Simulation summary

| Compound | Case | Method | Remark | E_LUMO − E_vac of the slab (after the step, any gaseous product desorbed) [eV] |
|---|---|---|---|---|
| Si(110), with one H on each top Si atom | etch step (*Si)(*SiH)2Si• + CH2F2(g) → (*Si)(*SiH)2SiF + CH2F(g) (the dangling bond taking F from CH2F2), 1.25 nm² cell | HSE06-D3(BJ)//r2SCAN+rVV10 | its k-points omit Γ, so the gap may be too wide | -3.18 |